First-principles data

Calculations on Ca4Sn2Se5S in C2 with PET-OMAD-S (machine-learned potential) yield a v_t (polycrystal) of 2.559 km/s and a Debye characteristic temperature from elastic data of 288.1 K. With PBEsol, we obtain for Pt4AgTi4Cu in Pmm2 a v_t (polycrystal) of 2.385 km/s and a Debye characteristic temperature from elastic data of 323.8 K. With PBEsol, we obtain for HgCu₂SiSTe₂Se in Cm a v_t (polycrystal) of 1.907 km/s and a Debye characteristic temperature from elastic data of 221.6 K. With PBEsol, we obtain for Zn₃MgSe₂STe in Pm a v_t (polycrystal) of 2.249 km/s, a Debye characteristic temperature from elastic data of 260.7 K and a harmonic average of the effective mass of holes over crystal directions of 0.270 m₀. With MACE-MPA-0 (machine-learned potential), we obtain for Cu6Se3S in R3 a v_t (polycrystal) of 1.788 km/s and a Debye characteristic temperature from elastic data of 232.2 K. Calculations on intermetallic Hf₆MoW₂Pd₃ in Cmmm with SevenNet-l3i5 (machine-learned potential) yield a v_t (polycrystal) of 1.412 km/s and a Debye characteristic temperature from elastic data of 180.8 K. Calculations on AlAg₂BTe₂Se₂ in C2 with PBEsol yield a v_t (polycrystal) of 1.265 km/s and a Debye characteristic temperature from elastic data of 148.7 K. Calculations on Ti₇ZrC₂N₂ in Imm2 with PET-MAD-S 1.6 (machine-learned potential) yield a v_t (polycrystal) of 4.166 km/s and a Debye characteristic temperature from elastic data of 586.8 K. Calculations on Zn₂Cd₄Se₂TeS₃ in P1 with Stillinger-Weber (force field) yield a v_t (polycrystal) of 2.543 km/s and a Debye characteristic temperature from elastic data of 286.4 K. With PBEsol, we obtain for intermetallic IrPt₃Rh₄ in R-3m a v_t (polycrystal) of 2.859 km/s and a Debye characteristic temperature from elastic data of 393.1 K. With MACE-MPA-0 (machine-learned potential), we obtain for Mn4Al3In in I4/mmm (remark: doubtful: it relaxed to a cell whose proportions differ from the given one's by over 8%) a v_t (polycrystal) of 3.226 km/s and a Debye characteristic temperature from elastic data of 440.8 K. Calculations on In₂La₂SiGe₃ in P3m1 with MACE-MPA-0 (machine-learned potential) yield a v_t (polycrystal) of 1.761 km/s and a Debye characteristic temperature from elastic data of 201.8 K.